Calculated properties

Crystal, Symmetry, System, Functional, Remark, Result
ZrIn3, I4/mmm, "(001) surface, ending in 2 In over ZrIn", r2SCAN, -, electron work function 4.3 eV
Ta₂N, No. 162, isolated Mn solute atom, r2SCAN, it replaces Ta; with a chemical potential of -0.39 eV for the replaced atom, enthalpy of solution from the pure element 0.90 eV
Pr₂O₂Te, No. 139, self-localized electron, r2SCAN, no self-trapped carrier was found, polaron binding energy 0.00 eV
SrGeWO₆(112̄0) slab, No. 149, terminated by a half layer of O over a half layer of O and O, r2SCAN, -, surface energy σ 1.0 J/m2
Sr2GaSbO6, I4/m, "O vacancy, site 4e at 0 0 0.25", r²SCAN with HSE06 band edges, further charges may be stable, (+1/+2) defect level above the top of the valence band 2.37 eV; (+1/+2) defect level below the bottom of the conduction band 0.87 eV; (0/+1) defect level above the top of the valence band 2.43 eV; (0/+1) defect level below the bottom of the conduction band 0.81 eV
tetragonal Ba₂MgSi₂O₇, -, "F_O defect, 4e site (0.36, 0.86, 0.75)", r²SCAN with HSE06 band edges, -, (−1/+1) defect level above the top of the valence band 4.75 eV; (−1/+1) defect level below the bottom of the conduction band 1.52 eV
Mg₆SnO₈(100) slab, No. 225, "terminated by O over Mg₄O₂, from the bulk band edges", r2SCAN, -, ionization potential 5.9 eV
Sr3GeO, Pnma, "neutral Ge vacancy, Ge-rich", r²SCAN+rVV10, -, E_f 3.6 eV